Simulation summary

With hybrid DFT (HSE06), we obtain for BaHfSiO₅ [C2/c] a theoretical smallest direct gap of 6.208 eV. With DFT-PBEsol, we obtain for ZnAl₂SnN₄ [I4̄] a mean electron mass of 0.20 m_e. With DFT-PBEsol, we obtain for K2ZnSe2 [Ibam] a volume of 29 Å³/atom. With DFT-PBEsol, we obtain for Nb₄V₂Mo₃ [P3̄m1] a density of states within about 0.2 eV of the Fermi level of 0.960 states/eV per atom, a shear modulus (Hill average) of 51.98 GPa, a Young's modulus (Hill average) of 144.4 GPa, an elastic constant C11 of 275.7 GPa, an elastic constant C12 of 180.1 GPa and an elastic constant C13 of 184.0 GPa. With RPA@r2SCAN, we obtain for gallium niobate [C2/m] an energy of formation of -2.5 eV/atom. With DFT-PBEsol, we obtain for MgPtCu₄ [F4̄3m] a phonon-limited resistivity at 300 K of 10 μΩ cm. Calculations on NbCo₃Si₄ [R3] with DFT (LDA) (remark: doubtful: it includes the strain energy of another functional's geometry) yield an energy of formation of -0.5 eV/atom. Calculations on NiAuCu₂ [R3m] with DFT (r2SCAN) yield a density of states within about 0.2 eV of the Fermi level of 0.539 states/eV per atom, a mean Fermi velocity of 5.521 10⁵ m/s, a spin polarisation near the Fermi level of -38.04 % and a largest spin moment on one atom of 0.470 μB.